Q: What does B3LYP-D4/C-PCM give for the third transition state in the aqueous cleavage of the Ge-O bond of Ge(OH)F2-OSiH3 (a cluster model of SiGe's oxide) by HF2⁻ (3 further explicit waters, etchant at 1 mol/L, associative path; at this point: H transfer)?
A: The Ge–O distance to the leaving group is 1.971 Å and the magnitude of the imaginary wavenumber is 476 cm^-1.

Q: What does HSE give for Fe on Ga's site next to Sc on Ga's site in wurtzite GaN (space group P63mc) (charge +1, spin 2, about C1 symmetry, nucleus: N with 1 Fe at 1.94 Å and 3 Ga at 1.96 to 1.97 Å, 1.94 Å from the atom with the most spin, mean of 2 alike)?
A: The isotropic part of the nitrogen-14 hyperfine tensor is 7.08 MHz, the ¹⁴N anisotropic hyperfine constant b (A∥ = a + 2b) is 1.59 MHz, the ¹⁴N quadrupole coupling constant e²qQ/h is -0.79 MHz, the asymmetry of the EFG tensor is 0.79, the spin-up minus spin-down electron count in the atom's Voronoi cell is 0.162 electrons and the l = 0 projected spin population in the atom's PAW sphere is 0.011 electrons.

Q: What does r²SCAN give for an O atom (bonded to 1 In, 1 Ga and 1 Zn; 3.58 Å from the defect) at an O vacancy holding one H (charge -1; as H on metal; the missing O was bonded to 2 In and 2 Zn; nearest metals In at 1.7 Å, In at 2.1 Å, Zn at 2.3 Å, Zn at 2.3 Å and In at 3.2 Å) in a-InGaZnO (In:Ga:Zn = 4:2:3) (remark: such values missed their lab check; a learned potential made the glass; metals trap two of the electrons, and in HSE06 such forms are almost never as stable as charge +1)?
A: The ¹⁷O quadrupole coupling C_Q (eQV_zz/h) is 5.00 MHz and the asymmetry ηQ of the quadrupole coupling tensor is 0.24.

Task: estimate the PBEsol on r2SCAN geometries result for Be migration by the vacancy mechanism in TiSi2 (space group Fddd) (on Si's site, paired with a vacancy of Si, axes a < b < c) (remark: not checked against measurements; activation energies built on it missed their lab check).
Answer: activation energy for migration in three dimensions 0.69 eV and highest transition-state energy among the impurity hops, referenced to the ground-state impurity–vacancy complex 0.69 eV